First-principles data

RuCp2 adsorbed on diamond(111), with one H on each top C atom (coverage 1.14 per nm², intact) was studied in r2SCAN+rVV10 (remark: not checked against measurements), where its adsorption energy E_ads (negative = exothermic) equals -0.48 eV.

ZnEt2 adsorbed on bare amorphous Al2O3 (0.90 intact molecules per nm²) was studied in ωB97M-V//r2SCAN+rVV10 (remark: not checked against measurements; one small patch, and a learned potential made the glass; at best metastable, as a reacted form is lower in r2SCAN+rVV10; a bond of the surface opens), where its adsorption energy E_ads (negative = exothermic) equals -1.48 eV.

Al(CH3)3 on O/Mo(110) at an O precoverage of 6.2 atoms/nm² (1.12 nm² surface supercell) was studied in optB88-vdW//rev-vdW-DF2 (remark: the same calculation in rev-vdW-DF2 missed its lab check on clean surfaces; an adsorbed state may be short-lived), where its E_ads (negative if bound) equals -1.28 eV and its adsorption energy difference from the bare surface (positive if weaker) equals 0.49 eV.

the SiH2I2 adsorbate on the NiSi(111) slab with mixed Ni–Si termination and a pre-existing Cl adlayer of 6.9 atoms/nm² (1.16 nm² surface supercell) was studied in RPBE//rev-vdW-DF2 (remark: the same calculation in rev-vdW-DF2 missed its lab check on clean surfaces; it may split as it lands), where its E_ads (negative if bound) equals 0.32 eV.

NiCl2 on H-precovered (11.5 nm⁻²) Ni-terminated δ-Ni2Si(100), b<a<c (1.05 nm² surface supercell) was studied in rev-vdW-DF2 (remark: this method missed its lab check on clean surfaces), where its E_ads (negative if bound) equals -2.64 eV and its adsorption energy difference from the bare surface (positive if weaker) equals 1.24 eV.

Within RPBE, NH2 adsorbed on clean tetragonal W2N(001) (β-Mo2N type) (0.68 intact molecules per nm²) (remark: the same calculation in r2SCAN+rVV10 missed its lab check; the surface is metastable, as it has a lower form) is found to have an adsorption energy E_ads (negative = exothermic) of -3.26 eV.

CH3C(O)CHCCH2* on Si-terminated PtSi(011) (b < a < c) at a preadsorbed Si coverage of 15.8 nm⁻² (1.58 nm² surface supercell) was studied in rev-vdW-DF2 (remark: this method missed its lab check on clean surfaces; the surface itself rearranges; the search may have missed a lower arrangement of the layer), where its E_ads (negative if bound) equals -3.15 eV and its adsorption energy difference from the bare surface (positive if weaker) equals 0.15 eV.

CH3CH2CH3 adsorbed on Al-terminated D023-ZrAl3(110) was studied in r2SCAN+rVV10//rev-vdW-DF2 (remark: the same calculation in rev-vdW-DF2 missed its lab check), where its E_ads (negative if bound) equals -0.28 eV and its E_form using CH4 gas and H2 gas as references equals 1.23 eV.

acetylacetone (enol) adsorbed on α-cristobalite SiO2(101) with 4.9 NH2 per nm² (0.61 intact molecules per nm²) was studied in ωB97M-V//r2SCAN+rVV10 (remark: not checked against measurements; the surface is metastable, as it has a lower form), where its adsorption energy E_ads (negative = exothermic) equals -0.63 eV.

octafluorocyclobutane adsorbed on hydroxylated wurtzite ZnO(0001), with 5.6 bridging OH per nm² (0.92 intact molecules per nm²) was studied in rev-vdW-DF2//r2SCAN+rVV10 (remark: not checked against measurements; the slab has an unscreened polarization field), where its adsorption energy E_ads (negative = exothermic) equals -0.32 eV.

CoCp2 adsorbed on Ge(100)-(2×1), with one Cl on each dimer atom (coverage 0.78 per nm², intact) was studied in r2SCAN+rVV10 (remark: not checked against measurements; the gap nearly closes, so it's sensitive to the cell and method), where its adsorption energy E_ads (negative = exothermic) equals -1.08 eV.

SiMe4 adsorbed on bare Pt(111) (0.94 intact molecules per nm²) was studied in rev-vdW-DF2 (remark: the same calculation in r2SCAN+rVV10 missed its lab check), where its adsorption energy E_ads (negative = exothermic) equals -0.53 eV.

SiCl4 adsorbed on Si-terminated Mo3Si(110) precovered with 17.7 Mo per nm² (1.35 nm² cell) was studied in r2SCAN+rVV10//rev-vdW-DF2 (remark: the same calculation in rev-vdW-DF2 missed its lab check on clean surfaces; an adsorbed state may be short-lived; it may split as it lands), where its E_ads (negative if bound) equals -0.89 eV.

Within r2SCAN+rVV10//rev-vdW-DF2, cyclo[CH2CH2CH2CH2CH2](ads) on Ir(100) (remark: the same calculation in rev-vdW-DF2 missed its lab check) is found to have an E_ads (negative if bound) of -0.86 eV and an E_form using CH4 gas and H2 gas as references of 3.07 eV.

NMe3 adsorbed on Si(111), with one H on each top Si atom (0.87 intact molecules per nm²) was studied in ωB97M-V//r2SCAN+rVV10 (remark: not checked against measurements), where its adsorption energy E_ads (negative = exothermic) equals -0.38 eV.

Within r2SCAN+rVV10//rev-vdW-DF2, the CH3CN adsorbate on the CoAl(110) slab with mixed Al–Co termination and a pre-existing Al adlayer of 14.3 atoms/nm² (0.91 nm² surface supercell) (remark: the same calculation in rev-vdW-DF2 missed its lab check on clean surfaces; the slab's lower magnetic state isn't used) is found to have an E_ads (negative if bound) of -1.49 eV and an adsorption energy difference from the bare surface (positive if weaker) of 1.02 eV.

Si-terminated HfSi(210) (lattice constants b < c < a) with adsorbed SiBr3Cl was studied in r2SCAN+rVV10//rev-vdW-DF2 (remark: the same calculation in rev-vdW-DF2 missed its lab check), where its E_ads (negative if bound) equals -0.87 eV and its formation energy (gas-phase reference states: HCl, SiH4, HBr, H2) equals -4.04 eV.

Within optB88-vdW//rev-vdW-DF2, WOF4 adsorbed on the silicon-terminated (112) face of tetragonal WSi2 already covered with 12.9 oxygen atoms per square nanometer (1.24 nm² surface supercell) (remark: the same calculation in rev-vdW-DF2 missed its lab check on clean surfaces; the surface itself rearranges; it may split as it lands; may include a further rebuilding of the surface) is found to have an E_ads (negative if bound) of -0.75 eV and an adsorption energy difference from the bare surface (positive if weaker) of -0.06 eV.

HNMe2 adsorbed on AlN(10-10), with one NH2 on each top Al and one H on each top N (coverage 1.08 per nm², intact) was studied in ωB97M-V//r2SCAN+rVV10 (remark: not checked against measurements), where its adsorption energy E_ads (negative = exothermic) equals -0.50 eV.

Within optB88-vdW//rev-vdW-DF2, the adsorbate cyclo[C(CH2CH3)CH2CH2CH2CH] on a RuAl(110) slab with Al and Ru both in the terminating layer (remark: the same calculation in rev-vdW-DF2 missed its lab check) is found to have an E_ads (negative if bound) of -1.39 eV and an E_form using CH4 gas and H2 gas as references of 4.49 eV.

Within r2SCAN+rVV10, SiH2I2 adsorbed on chlorinated rutile TiO2(110) with 2.6 terminal and 2.6 bridging Cl per nm² (0.87 intact molecules per nm²) (remark: not checked against measurements; depends on the slab's thickness) is found to have an adsorption energy E_ads (negative = exothermic) of -0.81 eV.

GeH4 on the rutile SnO2(110) facet, hydroxylated with 4.7 terminal and 4.7 bridging OH per nm² (0.78 intact molecules per nm²) was studied in r2SCAN+rVV10 (remark: not checked against measurements; depends on the slab's thickness), where its adsorption energy E_ads (negative = exothermic) equals -0.24 eV.

Mo(CO)6 adsorbed on the silicon-terminated (112) face of tetragonal MoSi2 already covered with 6.1 chlorine atoms per square nanometer (1.65 nm² surface supercell) was studied in RPBE//rev-vdW-DF2 (remark: the same calculation in rev-vdW-DF2 missed its lab check on clean surfaces; the surface itself rearranges; the search may have missed a lower arrangement of the layer; may include a further rebuilding of the surface), where its E_ads (negative if bound) equals 0.32 eV.

HNMe2 adsorbed on bare amorphous HfO2 (0.84 intact molecules per nm²) was studied in HSE06-D3//r2SCAN+rVV10 (remark: not checked against measurements; one small patch, and a learned potential made the glass), where its adsorption energy E_ads (negative = exothermic) equals -2.03 eV.